isolated neutral Xe–Lu atom pair, lowest electronic state found, classical scattering, repulsive part of the potential, vs. center-of-mass energy
functional: scalar-relativistic Hartree-Fock
remark: not checked against measurements
diffusion cross section at 100 eV: 6.19 Å²
diffusion cross section at 300 eV: 3.79 Å²
diffusion cross section at 1000 eV: 2.10 Å²
diffusion cross section at 3000 eV: 1.17 Å²

gas-phase dissociative ionization e⁻ + SiF2(OEt) → SiF2 + OEt⁺ (rearranged) + 2 e⁻
functional: B2GP-PLYP-D3(BJ)//ωB97X-D3(BJ)
remark: not checked against measurements
thermochemical threshold at 0 K: 9.21 eV